Computed values

- NiIr₂Pt [P4mm, no. 99]: r²SCAN shear modulus 154 GPa, Young modulus 391 GPa, Poisson ratio 0.27, density 19.5 g/cm3, hydrostatic bulk modulus 281 GPa, A^U 0.31
- RaSr₃Ti₄O₁₂ [P4/mmm, no. 123]: r²SCAN Bader partial charge averaged over Ra sites 1.60 e, Bader partial charge averaged over Sr sites 1.63 e, Bader partial charge averaged over Ti sites 2.33 e, Bader partial charge averaged over O sites -1.32 e